Calculated properties

formula & symmetry & case & method & remark & result \\
\hline
B2 nickel monoaluminide & - & Al-site Sn (Sn_Al) & r²SCAN & not checked against measurements & relaxation volume ΔV_rel 7.5 Å³; strain derivative of the formation energy under tensile biaxial strain in the (001) plane -59 meV/%; formation energy change per unit tensile strain under [100] uniaxial stress -18 meV/% \\
the Σ57 (871)[-111] symmetric tilt grain boundary in fcc Ir & - & - & RPBE & the same calculation in r2SCAN missed its lab check & σ_GB (grain boundary energy) 1.480 J m-2 \\
amorphous InGaZnO4 (cooled at 270 K/ps) & - & O atom (bonded to 1 Ga and 2 Zn; 3.33 Å from the defect) at an O vacancy holding two H (charge +2; as one H on metal and a hydroxyl; the missing O was bonded to 2 In and 2 Ga; nearest metals Ga at 1.8 Å, In at 2.0 Å, Ga at 2.4 Å, In at 2.6 Å and In at 3.7 Å) & HSE06 on r2SCAN geometries & such values missed their lab check; a learned potential made the glass & ¹⁷O QCC (C_Q) 5.77 MHz \\
P-doped silica glass (PSG, atomic P/Si = 1/8, Si32P4O74 supercell) & - & one He atom, most stable site in a single supercell, center 2.95 Å from the nearest unperturbed host atom, shortest guest–host distance d(He–O) = 2.96 Å, static & r2SCAN+rVV10 & the glass is a bond-switching model & Bader charge on He -0.01 e; maximum atomic displacement of the glass 0.01 Å; E_strain (glass) 0.00 eV \\
Cl⁻ formation from gas-phase ScCl3⁻ by neutral loss of ScCl2 & - & - & ωB97M-V//ωB97X-D3(BJ) & not checked against measurements; unsure, as CCSD(T) disagrees & dissociation energy (T = 0 K) 3.43 eV \\
gas-phase ion-pair formation e⁻ + Zr(MeCp)Me(OMe) → Zr(MeCp)Me⁺ + OCH3⁻ + e⁻ & - & - & ωB97M-V//ωB97X-D3(BJ) & not checked against measurements & thermochemical threshold at 0 K 9.27 eV \\
e + AlF2 → F + AlF+ + 2e (dissociative ionization, gas phase) & - & - & B2GP-PLYP-D3(BJ)//ωB97X-D3(BJ) & not checked against measurements & thermochemical threshold at 0 K 14.12 eV \\
β-gallium sesquioxide & C2/m & F–Mg complex (F_O–Mg_Ga), global-minimum configuration found for each charge state & HSE06 & not checked against measurements & formation energy change ΔE_form of the defect in charge state 0 for a -1.5% hydrostatic change in cell volume 59 meV; formation energy change ΔE_form of the defect in charge state 0 for a +1.5% hydrostatic change in cell volume -63 meV; change in defect formation energy at -2% biaxial strain in the (001) plane for charge state 0 112 meV; change in defect formation energy at +2% biaxial strain in the (001) plane for charge state 0 -134 meV; formation energy change ΔE_form of the defect in charge state 0 (uniaxial stress ∥ [100], -1% strain) 11 meV; formation energy change ΔE_form of the defect in charge state 0 (uniaxial stress ∥ [100], +1% strain) -12 meV \\
β-trisilicon tetranitride & - & Al–H complex (Al_Si–H_i), charge -1, spin 1/2, about Cs symmetry, nucleus: Si with 4 N at 1.73 to 1.74 Å, 2.71 Å from the atom with the most spin & r2SCAN on HSE06 geometries & this charge is never the stable one & Voronoi spin population of the atom -0.001 electrons \\
Al2O3(0001) (α phase, clean surface) & - & C atom (in C2H5; bonded to 3 H and C) of reacted ZnEt2 (split into C2H5Zn (on O) and C2H5 (on Al)), adsorbed at an areal density of 0.73/nm² & PBEsol ΔSCF on r2SCAN+rVV10 geometries & its lab check passed, but had no case like this; other products may be lower & BE(C 1s) relative to E_vac of the surface prior to adsorption (single-line experimental calibration) 288.99 eV \\
alpha-tellurium(IV) oxide & - & O-site F (F_O), chemical potentials referenced to the elemental phases & rev-vdW-DF2 with HSE06 band edges & not checked against measurements & midgap formation energy -0.91 eV; defect charge state q (E_F at midgap) 1 e \\
oxidative attack of H2O2 in water on the Si–Si bond of SiH(OH)-Si at a (100)-type edge of the hydrogen-terminated Si10 cage model of silicon & - & with 3 extra water molecules treated explicitly, 1 mol L⁻¹ etchant, oxidation via a multistep mechanism & ωB97M-V/C-PCM//B3LYP-D4 & this method missed its lab check & overall free-energy barrier ΔG‡ (25 °C, largest climb from the reactants or any earlier minimum) 85.1 kJ/mol; log10 of the per-bond transition state theory rate in s⁻¹ at 25 °C in 1 M etchant -2.1 \\
AlZr & Cmcm & 0.2 at.% Zr-rich & r2SCAN + dilute-defect thermodynamics & this method missed its lab check on diffusion in compounds; a lower path may exist & effective activation energy for divacancy-mediated diffusion along the c axis at 300 °C (formation + migration) 5.56 eV \\
amorphous In-Ga-Zn-O (In:Ga:Zn = 2:1:1) & - & O atom (bonded to 3 In; 3.68 Å from the defect) at an O vacancy holding two H (charge +2; as one H on metal and a hydroxyl; the missing O was bonded to 3 In and 1 Zn; nearest metals Zn at 1.8 Å, In at 2.1 Å, In at 2.4 Å, In at 2.4 Å and Ga at 3.8 Å) & r²SCAN & not checked against measurements; a learned potential made the glass; without the cell's charged background, about 0.2 eV higher per unit of positive charge; with the core hole its sign may differ & initial-state contribution to the O 1s binding energy shift from the average over O atoms in the defect-free film -0.07 eV; ΔE_B(O 1s, initial state) with respect to the same site in the defect-free cell 0.26 eV \\
a shorted capacitor of polar (Pca21) Hf0.5Zr0.5O2 (001) between Mo(110) electrodes & - & 8 cation planes thick, ordered alloy, bcc Mo strained to fit the film, abrupt single-domain model, polarization counted from cubic fluorite, polarized from bottom to top, with one O moved from the film's outermost layer into the electrode at the top interface, one per 79 Å², neutral cell, planes counted from the interface that the polarization points away from & r2SCAN+rVV10 & not checked against measurements & mean net Bader charge on the cations of cation layer 1 2.45 e; mean net Bader charge on the cations of cation layer 2 2.67 e; mean net Bader charge on the cations of cation layer 3 2.67 e; mean net Bader charge on the cations of cation layer 4 2.67 e; mean net Bader charge on the cations of cation layer 5 2.67 e; mean net Bader charge on the cations of cation layer 6 2.67 e \\
uncovered (111) face of copper & - & Cl atom (bonded to P; one of 3 alike) of intact adsorbed PCl3, adsorbed at an areal density of 1.14/nm² & r2SCAN+rVV10 & at best metastable, as a reacted form is lower & bond distance R(Cl–P) 2.06 Å; height h above the top non-H atom of the adsorbate-free slab 3.2 Å \\
Mg/Zr co-substituted wurtzite AlN with cation-site fractions of 16.7% Mg and 16.7% Zr & - & (0001) thin film under 0% biaxial strain, one quasirandom Al32Mg8Zr8N48 supercell & GGA-PBEsol & not checked against measurements & open-circuit LA velocity along c, v_L^D 8.38 km s⁻¹ \\
additional molybdenum atom in the amorphous NbN matrix & - & relaxed from the largest voids, site-averaged & r²SCAN & not checked against measurements; a learned potential made the glass; the glass settled further at some sites & solution energy relative to bulk Mo 0.88 eV \\
thermal ALD cycle RuF5 → purge → AlCl3 → purge → H2 → purge for RuAl on the Al-terminated (100) surface of RuAl & - & doses: 10 Pa for 2 s then 100 Pa for 10 s then 100 Pa for 10 s, with 5 s purges & a mean-field microkinetic model on optB88-vdW//rev-vdW-DF2 (worse than guessing on published processes) & this model missed its lab check; saturation is unsure, as dense layers rebuild the surface; no growth of RuAl; that may be false, as this functional puts deposition too far uphill & net Al gain per ALD cycle at a substrate temperature of 400 °C 0.00 atoms/nm²; net Ru gain per ALD cycle at a substrate temperature of 400 °C 0.00 atoms/nm² \\
initially bare Al(111), after adsorbing 21.8 F per nm² & - & reaction 1/2 F2(g) → F(surface), 0.83 nm² cell & RPBE//r2SCAN+rVV10 & r2SCAN+rVV10 missed its lab check; a rebuilt layer, which a real surface needn't reach & mean ΔE_rxn from zero up to this coverage -4.18 eV; incremental reaction energy, averaged from 14.5 per nm² up to this coverage -4.25 eV \\
gas-phase dissociation MoO2Cl(NEtMe)⁺ → MoOCl(NEtMe) + O⁺ & - & - & ωB97M-V//ωB97X-D3(BJ) & not checked against measurements; a ground state's spin is unsure; the ion is at best metastable & dissociation energy (T = 0 K) 11.13 eV \\
a free-standing (001) film of 6 cation layers cut from monoclinic (P21/c) Hf0.5Zr0.5O2 & - & Hf and Zr in alternate planes, with 2 H2O taken up on each face per 27 Å² cell & r2SCAN+rVV10 & this method missed its lab check & surface energy (mean of both faces, relative to the crystal and free H2O at 0 K) -0.05 J m-2; integral adsorption energy per H2O, starting from the uncovered film (negative for exothermic uptake) -1.635 eV \\
gaseous CH3C(O)NCH2 & - & 10 Pa in 100 Pa of N2 & unimolecular rate theory on PBE0-D3(BJ) & the same calculation in ωB97M-V missed its lab check on main-group rates; faster routes may be missing & lg(k_upper / s⁻¹) at 100 °C, one-step unimolecular decomposition, sum over channels -19.3; lg(k_upper / s⁻¹) at 200 °C, one-step unimolecular decomposition, sum over channels -11.4; lg(k_upper / s⁻¹) at 300 °C, one-step unimolecular decomposition, sum over channels -6.4; lg(k_upper / s⁻¹) at 400 °C, one-step unimolecular decomposition, sum over channels -3.1; temperature giving an upper bound of 0.01 s⁻¹ on the total first-order rate constant for one-step unimolecular decomposition 440 °C \\
gas-phase ligand exchange Cu(iPr-amd) + AlH(CH3)2 → CuH + Al(iPr-amd)(CH3)2 & - & iPr-amd: N,N'-diisopropylacetamidinate & transition-state theory with Eckart tunneling on ωB97M-V//ωB97X-D3(BJ) & not checked against measurements; in ωB97M-V at 300 °C it's limited by collisions, so only an upper bound; overstated, as the saddle lies below the reactants & log10 of the reaction efficiency k/k_coll at 100 °C in the high-pressure limit 0.0; log10 of the reaction efficiency k/k_coll at 200 °C in the high-pressure limit 0.0; log10 of the reaction efficiency k/k_coll at 300 °C in the high-pressure limit 0.0; log10 of the reaction efficiency k/k_coll at 400 °C in the high-pressure limit 0.0 \\